Relaxed structures from a DFT study of these cases:
- HfCl4 adsorbed on a full inhibitor layer of phenylphosphonic acid (bound by PhPO3H2 → PC6H6O3* + ½ H2; 4.7 per nm²) on bare Cu(111)
- the reaction [C6H6O3P]* + HfCl4 → Cl* + [C6H6O3P]HfCl3* at a full inhibitor layer of phenylphosphonic acid (bound by PhPO3H2 → PC6H6O3* + ½ H2; 4.7 per nm²) on bare Cu(111)
- the reaction HfCl4 → HfCl3* + Cl* at a full inhibitor layer of phenylphosphonic acid (bound by PhPO3H2 → PC6H6O3* + ½ H2; 4.7 per nm²) on bare Cu(111)
- HfCl4 adsorbed on a full inhibitor layer of phenylphosphonic acid (bound by PhPO3H2 → PC6H6O3* + ½ H2; 4.7 per nm²), less one molecule per cell, on bare Cu(111)
- the reaction HfCl4 → HfCl3* + Cl* at a full inhibitor layer of phenylphosphonic acid (bound by PhPO3H2 → PC6H6O3* + ½ H2; 4.7 per nm²), less one molecule per cell, on bare Cu(111)
- the reaction HfCl4 → HfCl4* (between the inhibitors) at a full inhibitor layer of phenylphosphonic acid (bound by PhPO3H2 → PC6H6O3* + ½ H2; 4.7 per nm²), less one molecule per cell, on bare Cu(111)

They can include metastable forms and reference structures, such as a clean host or a free molecule. Learned potentials proposed many of the starting structures, and made any amorphous part.

A slab (C42Cl4Cu108H42HfO21P7), relaxed in r2SCAN+rVV10 with the first 54 atoms held:
225
Lattice="13.0813 0 0 -6.5407 11.3288 0 0 0 32.5" pbc="T T F"
Cu 2.907 0 6
Cu 7.267 0 6
Cu 11.628 0 6
Cu 0.727 1.259 6
Cu 5.087 1.259 6
Cu 9.448 1.259 6
Cu -1.454 2.518 6
Cu 2.907 2.518 6
Cu 7.267 2.518 6
Cu 0.727 3.776 6
Cu 5.087 3.776 6
Cu 9.448 3.776 6
Cu -1.454 5.035 6
Cu 2.907 5.035 6
Cu 7.267 5.035 6
Cu -3.634 6.294 6
Cu 0.727 6.294 6
Cu 5.087 6.294 6
Cu -1.454 7.553 6
Cu 2.907 7.553 6
Cu 7.267 7.553 6
Cu -3.634 8.811 6
Cu 0.727 8.811 6
Cu 5.087 8.811 6
Cu -5.814 10.07 6
Cu -1.453 10.07 6
Cu 2.907 10.07 6
Cu 1.454 0 8.056
Cu 5.814 0 8.056
Cu 10.174 0 8.056
Cu -0.727 1.259 8.056
Cu 3.634 1.259 8.056
Cu 7.994 1.259 8.056
Cu 1.454 2.518 8.056
Cu 5.814 2.518 8.056
Cu 10.174 2.518 8.056
Cu -0.727 3.776 8.056
Cu 3.634 3.776 8.056
Cu 7.994 3.776 8.056
Cu -2.907 5.035 8.056
Cu 1.454 5.035 8.056
Cu 5.814 5.035 8.056
Cu -0.727 6.294 8.056
Cu 3.634 6.294 8.056
Cu 7.994 6.294 8.056
Cu -2.907 7.553 8.056
Cu 1.454 7.553 8.056
Cu 5.814 7.553 8.056
Cu -5.087 8.811 8.056
Cu -0.727 8.811 8.056
Cu 3.634 8.811 8.056
Cu -2.907 10.07 8.056
Cu 1.454 10.07 8.056
Cu 5.814 10.07 8.056
Cu 4.354 0.002 10.114
Cu 2.182 1.239 10.138
Cu 6.544 1.219 10.146
Cu -0.019 2.499 10.09
Cu 4.353 2.495 10.131
Cu 8.721 2.497 10.126
Cu 2.179 3.732 10.067
Cu 6.535 3.747 10.081
Cu 10.889 3.747 10.136
Cu -0.035 5.017 10.075
Cu 4.362 5.018 10.062
Cu 8.735 5.02 10.121
Cu -2.212 6.292 10.133
Cu 2.147 6.276 10.071
Cu 6.526 6.28 10.073
Cu -0.03 7.515 10.117
Cu 4.368 7.536 10.115
Cu 8.71 7.526 10.069
Cu -2.177 8.799 10.068
Cu 2.176 8.798 10.096
Cu 6.529 8.824 10.103
Cu 4.34 10.047 10.146
Cu -4.377 10.085 10.093
Cu 0.013 10.052 10.115
Cu 6.511 11.316 10.108
Cu 10.88 1.248 10.151
Cu 2.17 11.307 10.171
Cu 0.752 3.764 12.022
Cu 2.914 5.014 12.013
Cu -3.662 8.805 12.007
Cu 0.718 1.24 12.097
Cu 7.237 2.54 12.102
Cu 5.06 3.777 12.102
Cu 7.26 5.034 12.056
Cu -1.506 5.076 12.112
Cu 0.715 6.233 12.14
Cu 5.097 6.248 12.125
Cu 2.905 7.466 12.084
Cu 7.254 7.539 12.058
Cu 0.72 8.702 12.094
Cu -1.47 10.043 12.07
Cu -5.798 10.065 12.138
Cu 5.057 11.306 12.147
Cu 9.418 1.226 12.186
Cu 5.097 1.264 12.168
Cu -1.436 2.501 12.185
Cu 2.875 2.522 12.199
Cu 9.435 3.8 12.173
Cu 9.378 6.324 12.222
Cu -1.499 7.567 12.166
Cu 5.091 8.733 12.176
Cu 2.888 9.969 12.187
Cu -3.615 11.291 12.188
Cu 0.676 11.257 12.253
O 0.847 4.707 13.866
O 5.329 5.276 13.974
O -0.675 2.613 14.067
O -5.829 10.376 14.101
O 9.269 1.302 14.175
O 5.102 1.568 14.205
O 9.172 6.758 14.186
O -1.709 8.038 14.191
O -3.322 11.261 14.198
O 2.752 2.432 14.323
O 7.171 2.783 14.252
O 9.348 3.839 14.269
O 0.76 8.328 14.292
O 5.385 8.647 14.269
O 2.751 9.766 14.256
O 0.418 10.854 14.295
H 6.358 2.164 14.447
O -1.52 4.974 14.415
H -0.244 8.208 14.425
O 4.916 11.139 14.352
H -2.426 4.508 14.505
H 3.965 10.848 14.463
P -0.284 3.982 14.589
H 4.186 7.74 14.631
P 3.693 1.28 14.74
P 8.66 2.559 14.733
P 5.954 9.982 14.738
H 3.077 3.718 14.847
O 3.563 6.952 14.76
P 1.321 9.75 14.773
H -3.623 9.835 14.866
P -2.993 7.683 14.951
P 4.365 5.634 15.082
O 3.276 4.601 15.386
O -3.719 8.992 15.403
H 6.963 6.809 15.698
C 0.086 3.844 16.328
H 9.246 5.247 16.288
H -0.564 1.806 16.435
H -2.015 10.484 16.424
C 3.772 1.161 16.532
C 8.595 2.433 16.513
H 0.858 5.845 16.495
C -2.583 6.964 16.548
H 2.282 7.671 16.477
C 6.084 10.039 16.515
H -5.004 10.829 16.508
H 10.387 1.254 16.607
C 5.219 5.936 16.621
C 6.462 6.574 16.633
C 1.336 9.603 16.561
H 6.753 3.538 16.723
H 4.095 9.283 16.828
H 6.946 0.165 16.962
C -0.19 2.652 16.998
H 2.992 3.116 16.982
C 0.631 4.925 17.023
C -3.159 5.764 16.958
C 1.885 8.442 17.126
H -1.245 8.569 17.085
C -5.837 10.515 17.12
C -2.297 11.295 17.083
C 9.598 1.727 17.181
C 7.54 2.998 17.238
C 4.998 9.652 17.3
C 3.401 2.201 17.386
C -1.709 7.642 17.4
C 0.834 10.598 17.392
H 3.619 5.128 17.811
C 4.584 5.622 17.827
C 7.046 6.917 17.847
H 7.989 7.449 17.859
C -2.868 5.243 18.21
C 0.032 2.557 18.366
C 0.876 4.812 18.384
H 9.774 4.306 18.525
C 1.954 8.304 18.503
C -5.758 10.577 18.505
C -2.205 11.141 18.457
C 9.56 1.606 18.562
C 7.497 2.857 18.619
C -1.404 7.117 18.646
C 5.077 9.726 18.682
C 3.548 2.061 18.761
C 0.872 10.434 18.775
H -0.191 1.632 18.881
H 1.276 5.656 18.931
H 2.43 7.429 18.93
H -1.874 10.196 18.869
C -1.986 5.917 19.049
C 5.188 5.944 19.034
C 6.414 6.6 19.042
H -4.851 10.944 18.967
H 10.335 1.047 19.073
C 0.56 3.637 19.059
H 6.673 3.291 19.174
C 4.01 0.868 19.301
C 8.51 2.169 19.28
H -0.692 7.626 19.283
C 1.439 9.298 19.332
H 4.232 9.417 19.284
C 6.244 10.182 19.286
H 3.273 2.884 19.411
H 0.463 11.207 19.411
H -1.641 5.42 19.954
H 4.698 5.692 19.969
H 6.873 6.878 19.983
H 0.732 3.564 20.127
H 4.097 0.751 20.376
H 8.475 2.061 20.358
H 1.481 9.183 20.41
H 6.314 10.227 20.367
Cl -3.84 8.622 20.535
Cl 9.029 4.846 21.557
Hf -2.948 6.876 21.759
Cl -0.633 6.847 22.041
Cl -3.593 7.49 23.884

A slab (C42Cl4Cu108H42HfO21P7), relaxed in r2SCAN+rVV10 with the first 54 atoms held:
225
Lattice="13.0813 0 0 -6.5407 11.3288 0 0 0 32.5" pbc="T T F"
Cu 2.907 0 6
Cu 7.267 0 6
Cu 11.628 0 6
Cu 0.727 1.259 6
Cu 5.087 1.259 6
Cu 9.448 1.259 6
Cu -1.454 2.518 6
Cu 2.907 2.518 6
Cu 7.267 2.518 6
Cu 0.727 3.776 6
Cu 5.087 3.776 6
Cu 9.448 3.776 6
Cu -1.454 5.035 6
Cu 2.907 5.035 6
Cu 7.267 5.035 6
Cu -3.634 6.294 6
Cu 0.727 6.294 6
Cu 5.087 6.294 6
Cu -1.454 7.553 6
Cu 2.907 7.553 6
Cu 7.267 7.553 6
Cu -3.634 8.811 6
Cu 0.727 8.811 6
Cu 5.087 8.811 6
Cu -5.814 10.07 6
Cu -1.453 10.07 6
Cu 2.907 10.07 6
Cu 1.454 0 8.056
Cu 5.814 0 8.056
Cu 10.174 0 8.056
Cu -0.727 1.259 8.056
Cu 3.634 1.259 8.056
Cu 7.994 1.259 8.056
Cu 1.454 2.518 8.056
Cu 5.814 2.518 8.056
Cu 10.174 2.518 8.056
Cu -0.727 3.776 8.056
Cu 3.634 3.776 8.056
Cu 7.994 3.776 8.056
Cu -2.907 5.035 8.056
Cu 1.454 5.035 8.056
Cu 5.814 5.035 8.056
Cu -0.727 6.294 8.056
Cu 3.634 6.294 8.056
Cu 7.994 6.294 8.056
Cu -2.907 7.553 8.056
Cu 1.454 7.553 8.056
Cu 5.814 7.553 8.056
Cu -5.087 8.811 8.056
Cu -0.727 8.811 8.056
Cu 3.634 8.811 8.056
Cu -2.907 10.07 8.056
Cu 1.454 10.07 8.056
Cu 5.814 10.07 8.056
Cu 2.174 1.23 10.128
Cu 6.543 1.213 10.124
Cu -0.023 2.492 10.089
Cu 4.357 2.494 10.107
Cu 8.729 2.499 10.113
Cu 2.184 3.742 10.06
Cu 10.89 3.746 10.146
Cu 6.535 3.759 10.074
Cu -0.036 5.015 10.072
Cu 4.356 5.024 10.072
Cu 8.728 5.02 10.138
Cu -2.216 6.288 10.134
Cu 2.152 6.269 10.086
Cu 6.53 6.281 10.08
Cu -0.03 7.507 10.113
Cu 4.372 7.538 10.121
Cu 8.711 7.522 10.073
Cu -2.177 8.798 10.066
Cu 2.178 8.793 10.091
Cu 6.528 8.823 10.107
Cu 0.009 10.047 10.107
Cu 4.338 10.046 10.146
Cu -4.381 10.082 10.096
Cu -2.187 11.327 10.118
Cu 6.503 11.314 10.108
Cu 10.876 1.252 10.16
Cu 2.168 11.306 10.167
Cu 0.76 3.741 12
Cu -3.663 8.808 12.009
Cu 0.721 1.234 12.103
Cu 2.887 2.494 12.143
Cu 7.245 2.537 12.066
Cu 5.069 3.768 12.091
Cu 2.928 4.997 12.063
Cu 7.249 5.02 12.095
Cu -1.5 5.076 12.112
Cu 0.716 6.231 12.145
Cu 5.089 6.258 12.123
Cu 2.902 7.469 12.094
Cu 7.261 7.549 12.061
Cu 0.719 8.698 12.079
Cu -1.468 10.044 12.074
Cu -5.793 10.078 12.144
Cu 5.037 11.323 12.146
Cu 9.396 1.242 12.196
Cu 5.106 1.284 12.151
Cu -1.428 2.504 12.215
Cu 9.433 3.793 12.189
Cu 9.376 6.321 12.231
Cu -1.497 7.569 12.156
Cu 5.094 8.755 12.183
Cu 2.876 9.972 12.179
Cu -3.602 11.296 12.199
Cu 0.671 11.269 12.227
O 0.887 4.7 13.79
O 5.534 5.615 13.949
O -0.657 2.635 14.129
O -1.766 8.13 14.144
O -5.87 10.544 14.087
O 9.107 1.317 14.164
O 5.127 1.664 14.169
O 9.437 3.831 14.248
O 9.239 6.641 14.217
O 5.415 8.72 14.232
O 2.702 9.784 14.232
O 0.338 10.822 14.208
O -3.231 11.224 14.255
O -1.455 5.02 14.414
O 0.733 8.316 14.382
O 4.844 11.182 14.368
O 2.726 2.316 14.467
H -2.362 4.558 14.505
H -0.274 8.232 14.452
H 3.906 10.837 14.463
H 6.444 2.295 14.603
O 7.187 2.979 14.606
P -0.229 4.014 14.585
H 3.035 3.277 14.743
H 4.145 7.777 14.666
P 5.935 10.063 14.725
P 3.817 1.214 14.799
P 8.706 2.617 14.813
O 3.57 6.982 14.838
H -3.686 9.801 14.836
P 1.273 9.774 14.76
P -3.009 7.679 14.923
P 4.478 5.687 15.049
O 3.543 4.531 15.185
O -3.88 8.932 15.294
H 7.128 6.773 15.737
H 0.856 6.066 16.249
H 10.716 1.257 16.302
C 0.281 3.992 16.289
H 9.566 5.213 16.419
C -2.482 7.087 16.536
C 1.303 9.811 16.545
C 6.078 10.057 16.503
H -5.153 11.139 16.508
C 4.041 1.141 16.575
H -0.139 1.911 16.584
C 8.968 2.472 16.576
C 5.335 5.957 16.605
H 6.882 0.396 16.715
H 4.578 3.219 16.716
C 6.608 6.53 16.659
H 2.239 7.875 16.684
C 0.793 5.164 16.848
H 4.243 8.977 16.804
H -2.973 10.38 16.766
H -1.349 8.88 16.943
C 10.055 1.721 17.027
C 0.232 2.82 17.041
C -2.87 5.84 17.022
C -5.915 10.671 17.119
H 7.257 3.654 17.151
C 1.861 8.729 17.238
C 4.439 2.293 17.26
C -1.666 7.912 17.314
C 5.086 9.462 17.281
C 0.8 10.902 17.251
C -2.669 11.28 17.281
C 8.098 3.064 17.498
H 3.683 5.187 17.738
C 4.667 5.64 17.79
C 7.194 6.786 17.893
H 8.165 7.262 17.941
C 1.224 5.16 18.165
C -2.43 5.409 18.265
C 10.267 1.553 18.389
C 0.676 2.823 18.357
C -5.813 10.67 18.505
C 4.627 2.258 18.634
H 10.374 4.43 18.631
H 1.597 6.075 18.608
C -1.228 7.487 18.559
C 1.944 8.768 18.621
C 0.882 10.926 18.639
H 11.104 0.954 18.73
C 5.183 9.481 18.664
C -2.461 11.246 18.654
H 0.638 1.911 18.939
C 8.317 2.891 18.859
C 1.169 3.993 18.92
C 5.265 5.884 19.019
C -1.602 6.23 19.026
H -4.953 11.126 18.977
C 6.53 6.457 19.069
H -0.572 8.12 19.141
H 7.036 0.449 19.178
H 4.925 3.162 19.152
H 2.392 7.94 19.159
H -2.584 10.31 19.186
C 4.439 1.072 19.336
C 9.394 2.129 19.303
H 4.412 9.018 19.265
C 1.464 9.869 19.324
C 6.276 10.08 19.277
H 7.645 3.356 19.572
H 1.515 3.996 19.948
H 4.741 5.633 19.936
H -1.118 5.814 19.91
H 6.993 6.667 20.026
H 4.592 1.042 20.409
H 9.553 1.985 20.366
H 1.536 9.894 20.405
H 6.36 10.078 20.358
Cl -3.95 8.421 20.589
Cl 9.925 4.707 21.667
Hf -2.598 6.959 21.771
Cl -0.339 7.504 21.934
Cl -3.273 7.444 23.919

A slab (C42Cu108H42O21P7), relaxed in r2SCAN+rVV10 with the first 54 atoms held:
220
Lattice="13.0813 0 0 -6.5407 11.3288 0 0 0 27.5" pbc="T T F"
Cu 2.907 0 6
Cu 7.267 0 6
Cu 11.628 0 6
Cu 0.727 1.259 6
Cu 5.087 1.259 6
Cu 9.448 1.259 6
Cu -1.454 2.518 6
Cu 2.907 2.518 6
Cu 7.267 2.518 6
Cu 0.727 3.776 6
Cu 5.087 3.776 6
Cu 9.448 3.776 6
Cu -1.454 5.035 6
Cu 2.907 5.035 6
Cu 7.267 5.035 6
Cu -3.634 6.294 6
Cu 0.727 6.294 6
Cu 5.087 6.294 6
Cu -1.454 7.553 6
Cu 2.907 7.553 6
Cu 7.267 7.553 6
Cu -3.634 8.811 6
Cu 0.727 8.811 6
Cu 5.087 8.811 6
Cu -5.814 10.07 6
Cu -1.453 10.07 6
Cu 2.907 10.07 6
Cu 1.454 0 8.055
Cu 5.814 0 8.055
Cu 10.174 0 8.055
Cu -0.727 1.259 8.055
Cu 3.634 1.259 8.055
Cu 7.994 1.259 8.055
Cu 1.454 2.518 8.055
Cu 5.814 2.518 8.055
Cu 10.174 2.518 8.055
Cu -0.727 3.776 8.055
Cu 3.634 3.776 8.055
Cu 7.994 3.776 8.055
Cu -2.907 5.035 8.055
Cu 1.454 5.035 8.055
Cu 5.814 5.035 8.055
Cu -0.727 6.294 8.055
Cu 3.634 6.294 8.055
Cu 7.994 6.294 8.055
Cu -2.907 7.553 8.055
Cu 1.454 7.553 8.055
Cu 5.814 7.553 8.055
Cu -5.087 8.811 8.055
Cu -0.727 8.811 8.055
Cu 3.634 8.811 8.055
Cu -2.907 10.07 8.055
Cu 1.454 10.07 8.055
Cu 5.814 10.07 8.055
Cu 2.183 1.25 10.14
Cu 6.529 1.251 10.087
Cu 10.903 1.251 10.144
Cu -0.017 2.52 10.117
Cu 4.341 2.482 10.112
Cu 8.727 2.498 10.129
Cu 2.18 3.741 10.106
Cu 6.546 3.762 10.083
Cu -0.019 5.024 10.106
Cu 4.351 5.027 10.074
Cu 2.159 6.285 10.106
Cu 6.529 6.274 10.095
Cu -0.027 7.545 10.131
Cu 4.352 7.529 10.144
Cu 8.71 7.507 10.077
Cu -2.191 8.785 10.07
Cu 2.17 8.786 10.091
Cu 6.529 8.803 10.104
Cu 4.375 10.037 10.111
Cu -4.391 10.071 10.093
Cu -0.01 10.058 10.06
Cu -2.206 11.319 10.093
Cu 2.193 11.317 10.085
Cu 6.538 11.327 10.079
Cu 10.891 3.751 10.166
Cu 8.721 5.009 10.155
Cu -2.199 6.277 10.15
Cu 5.057 3.734 12.042
Cu -3.682 8.794 12.02
Cu -1.482 10.05 12.044
Cu 0.737 11.306 12.045
Cu 5.114 1.197 12.134
Cu 0.74 1.266 12.094
Cu 7.225 2.513 12.101
Cu 0.77 3.802 12.099
Cu 2.92 5.025 12.08
Cu 7.23 5.008 12.142
Cu 5.082 6.225 12.149
Cu 0.697 6.312 12.131
Cu 7.265 7.546 12.085
Cu 0.692 8.858 12.096
Cu 2.941 10.036 12.075
Cu 7.257 10.057 12.149
Cu 5.105 11.303 12.105
Cu 9.444 1.194 12.162
Cu 2.925 2.494 12.246
Cu 11.641 2.48 12.224
Cu 9.422 3.756 12.211
Cu -1.474 5.054 12.165
Cu 9.382 6.286 12.202
Cu 2.88 7.523 12.156
Cu -1.506 7.582 12.18
Cu 5.095 8.707 12.186
Cu -3.665 11.256 12.165
O 6.21 10.954 13.845
O 0.882 4.14 14.023
O 5.867 5.633 13.967
O 0.869 9.48 14.041
O 5.262 0.861 14.2
O 9.254 1.1 14.206
O -0.996 2.372 14.224
O 9.213 6.442 14.173
O 2.781 7.785 14.168
O -1.786 7.944 14.21
O 5.549 8.542 14.184
O -3.537 11.071 14.21
O 3.139 2.267 14.299
O 7.138 2.489 14.268
O 9.291 3.644 14.299
H 6.406 1.781 14.431
O -1.467 4.84 14.432
H -2.394 4.482 14.537
H -0.478 7.333 14.608
P 3.808 0.947 14.712
P -0.383 3.668 14.701
H 3.265 6.561 14.665
O 0.495 7.044 14.705
P 5.43 9.954 14.714
H 3.561 11.246 14.664
P 8.632 2.365 14.771
P 1.464 8.289 14.755
H -3.692 9.641 14.8
O 3.896 10.304 14.763
H 4.115 3.241 14.892
P -3.074 7.491 14.912
O 3.506 5.611 14.998
P 5.002 5.224 15.138
O -3.973 8.75 15.178
O 4.912 3.691 15.361
H 7.164 7.071 15.763
H -5.137 10.778 15.931
H 9.263 5.082 16.346
H 0.879 10.639 16.312
C 5.968 10.104 16.416
C 3.901 0.927 16.504
C -0.073 3.631 16.461
H 0.466 5.709 16.522
C -2.67 6.879 16.548
C 1.684 8.659 16.489
H -1.479 10.46 16.484
C 8.577 2.243 16.554
H 10.509 1.308 16.661
H -0.471 1.537 16.685
C 5.659 5.845 16.67
C 6.736 6.726 16.696
C -5.813 10.5 16.727
H 2.767 2.728 16.829
H 6.61 3.103 16.763
C -3.204 5.679 17.01
H 2.571 6.75 16.959
H -1.423 8.563 17.038
C 1.275 9.892 16.991
C 0.363 4.797 17.096
C -1.926 11.223 17.111
C 9.67 1.693 17.227
C -0.192 2.451 17.191
H 4.049 9.553 17.212
C 3.339 1.932 17.293
C 7.474 2.703 17.28
C 2.231 7.703 17.349
C -1.875 7.65 17.401
C 5.067 9.827 17.449
H 4.243 4.71 17.834
C 5.077 5.403 17.864
C 7.247 7.144 17.919
H 8.09 7.822 17.94
C -5.403 10.563 18.052
C -2.977 5.273 18.318
H -4.389 10.859 18.285
C 1.389 10.158 18.35
C 0.648 4.782 18.452
C -1.779 11.183 18.49
C 9.677 1.631 18.613
C 0.077 2.447 18.555
C 3.523 1.911 18.671
C 7.484 2.632 18.668
H 9.679 4.343 18.67
C -1.658 7.249 18.711
C 2.359 7.981 18.703
H 1.068 11.117 18.731
C 5.476 9.909 18.773
H 0.967 5.694 18.94
H -1.245 10.362 18.952
H 10.531 1.201 19.122
H -0.014 1.524 19.112
C 5.588 5.834 19.079
C 6.678 6.7 19.104
C 6.787 10.26 19.074
H 6.626 2.993 19.222
C 0.487 3.612 19.187
C -2.223 6.064 19.173
C 1.927 9.204 19.206
C 4.229 0.875 19.27
C 8.587 2.107 19.334
H 3.093 2.7 19.276
H 2.814 7.248 19.359
H -1.034 7.852 19.361
H 4.771 9.681 19.563
H 5.145 5.486 20.006
H 7.086 7.031 20.052
H 7.114 10.309 20.108
H -2.051 5.745 20.195
H 4.358 0.857 20.347
H 0.692 3.607 20.253
H 2.023 9.421 20.265
H 8.593 2.059 20.418

A slab (C42Cu108H42O21P7), relaxed in r2SCAN+rVV10 with the first 54 atoms held:
220
Lattice="13.0813 0 0 -6.5407 11.3288 0 0 0 27.5" pbc="T T F"
Cu 2.907 0 6
Cu 7.267 0 6
Cu 11.628 0 6
Cu 0.727 1.259 6
Cu 5.087 1.259 6
Cu 9.448 1.259 6
Cu -1.454 2.518 6
Cu 2.907 2.518 6
Cu 7.267 2.518 6
Cu 0.727 3.776 6
Cu 5.087 3.776 6
Cu 9.448 3.776 6
Cu -1.454 5.035 6
Cu 2.907 5.035 6
Cu 7.267 5.035 6
Cu -3.634 6.294 6
Cu 0.727 6.294 6
Cu 5.087 6.294 6
Cu -1.454 7.553 6
Cu 2.907 7.553 6
Cu 7.267 7.553 6
Cu -3.634 8.811 6
Cu 0.727 8.811 6
Cu 5.087 8.811 6
Cu -5.814 10.07 6
Cu -1.453 10.07 6
Cu 2.907 10.07 6
Cu 1.454 0 8.055
Cu 5.814 0 8.055
Cu 10.174 0 8.055
Cu -0.727 1.259 8.055
Cu 3.634 1.259 8.055
Cu 7.994 1.259 8.055
Cu 1.454 2.518 8.055
Cu 5.814 2.518 8.055
Cu 10.174 2.518 8.055
Cu -0.727 3.776 8.055
Cu 3.634 3.776 8.055
Cu 7.994 3.776 8.055
Cu -2.907 5.035 8.055
Cu 1.454 5.035 8.055
Cu 5.814 5.035 8.055
Cu -0.727 6.294 8.055
Cu 3.634 6.294 8.055
Cu 7.994 6.294 8.055
Cu -2.907 7.553 8.055
Cu 1.454 7.553 8.055
Cu 5.814 7.553 8.055
Cu -5.087 8.811 8.055
Cu -0.727 8.811 8.055
Cu 3.634 8.811 8.055
Cu -2.907 10.07 8.055
Cu 1.454 10.07 8.055
Cu 5.814 10.07 8.055
Cu 4.352 0 10.114
Cu 2.182 1.238 10.136
Cu 6.541 1.216 10.147
Cu -0.019 2.497 10.086
Cu 4.353 2.493 10.132
Cu 8.72 2.493 10.126
Cu 2.179 3.732 10.065
Cu 6.535 3.745 10.081
Cu 10.888 3.745 10.133
Cu -0.037 5.016 10.074
Cu 4.362 5.016 10.062
Cu 8.735 5.019 10.122
Cu -2.214 6.291 10.134
Cu 2.147 6.276 10.069
Cu 6.525 6.279 10.074
Cu -0.03 7.514 10.117
Cu 4.368 7.534 10.115
Cu 8.709 7.523 10.072
Cu -2.179 8.795 10.069
Cu 2.176 8.798 10.096
Cu 6.529 8.823 10.107
Cu 0.012 10.049 10.114
Cu 4.34 10.044 10.149
Cu -4.379 10.083 10.098
Cu 6.512 11.312 10.112
Cu 10.879 1.243 10.15
Cu 2.168 11.305 10.174
Cu 0.752 3.763 12.018
Cu 2.914 5.016 12.009
Cu -3.661 8.802 12.012
Cu 0.719 1.239 12.095
Cu 7.236 2.537 12.1
Cu 5.06 3.777 12.104
Cu 7.26 5.034 12.055
Cu -1.509 5.072 12.109
Cu 0.716 6.23 12.137
Cu 5.098 6.246 12.129
Cu 2.905 7.467 12.082
Cu 7.253 7.537 12.061
Cu 0.723 8.704 12.091
Cu -1.472 10.042 12.066
Cu 9.42 1.22 12.191
Cu 5.094 1.261 12.172
Cu -1.439 2.494 12.173
Cu 2.875 2.524 12.193
Cu 9.431 3.796 12.17
Cu 9.377 6.325 12.232
Cu -1.497 7.565 12.168
Cu 5.091 8.732 12.182
Cu 2.893 9.971 12.192
Cu -5.797 10.062 12.154
Cu -3.617 11.291 12.191
Cu 5.063 11.3 12.154
Cu 0.675 11.256 12.254
O 0.84 4.695 13.868
O -0.673 2.594 14.043
O 5.279 5.251 13.976
O -5.814 10.333 14.129
O 9.276 1.297 14.185
O 5.091 1.574 14.216
O 7.166 2.766 14.242
O -3.882 6.754 14.198
O -1.651 7.963 14.194
O -3.336 11.278 14.201
O 2.741 2.449 14.312
O 9.336 3.832 14.27
O 0.783 8.325 14.265
O 5.377 8.633 14.282
O 2.759 9.781 14.266
O 0.417 10.85 14.3
H 6.344 2.158 14.444
O -1.533 4.953 14.384
H -0.221 8.178 14.412
O 4.936 11.129 14.387
H -2.441 4.489 14.483
H 3.981 10.844 14.485
P -0.298 3.964 14.573
H 4.182 7.746 14.637
P 3.676 1.297 14.74
P 8.652 2.55 14.733
O 3.547 6.963 14.761
P 1.324 9.744 14.769
H -3.549 9.823 14.841
P 5.961 9.958 14.761
H 3.037 3.743 14.856
P -2.94 7.653 14.967
P 4.327 5.636 15.086
O 3.221 4.622 15.4
O -3.62 8.995 15.4
H 6.961 6.738 15.669
H 9.402 5.148 16.24
H -0.455 1.725 16.343
C 0.021 3.813 16.32
H 2.202 7.609 16.447
C 3.736 1.2 16.536
C 8.565 2.431 16.514
C 6.087 9.992 16.544
H -1.987 10.548 16.462
H 0.586 5.875 16.576
C 5.199 5.929 16.617
C 6.462 6.527 16.61
C -2.584 6.955 16.582
C 1.314 9.567 16.555
H -4.936 10.596 16.57
H 10.391 1.307 16.653
H 6.691 3.487 16.683
H 4.035 9.407 16.833
C -0.177 2.582 16.945
H 6.978 0.151 16.978
H 2.884 3.133 16.955
C -3.109 5.722 16.96
C 4.238 0.028 17.108
C 0.427 4.921 17.067
C 1.822 8.381 17.106
C 9.574 1.756 17.206
C 7.481 2.97 17.215
H -1.438 8.663 17.229
C -5.8 10.348 17.169
C 4.965 9.682 17.316
C 3.317 2.236 17.373
C 0.836 10.564 17.398
C -1.872 7.712 17.517
H 3.588 5.178 17.831
C 4.568 5.641 17.832
C 7.072 6.855 17.814
H 8.036 7.347 17.81
C -0.008 2.467 18.318
C -2.944 5.26 18.259
C 0.608 4.794 18.436
H 9.724 4.302 18.543
C 1.87 8.216 18.48
C -2.226 11.222 18.486
C 9.511 1.642 18.587
C 7.413 2.835 18.597
C -5.725 10.367 18.556
C 5.04 9.72 18.7
H -0.16 1.508 18.797
C 3.447 2.117 18.751
C -1.727 7.259 18.82
C 0.86 10.379 18.778
H 2.309 7.317 18.895
H -1.869 10.294 18.914
H 0.893 5.659 19.021
C 5.199 5.949 19.03
C 6.448 6.561 19.019
H -4.79 10.636 19.032
H 10.295 1.112 19.116
H 6.565 3.248 19.129
C 0.375 3.573 19.063
C -2.272 6.035 19.193
C 3.941 0.947 19.312
C 8.433 2.181 19.281
C 1.382 9.214 19.32
H 4.164 9.472 19.288
C 6.239 10.054 19.321
H 3.133 2.937 19.386
H 0.475 11.158 19.422
H -1.177 7.857 19.537
H 4.713 5.716 19.972
H 6.937 6.818 19.952
H 0.502 3.485 20.137
H -2.155 5.676 20.21
H 4.019 0.848 20.389
H 8.381 2.082 20.36
H 1.414 9.083 20.396
H 6.302 10.07 20.404
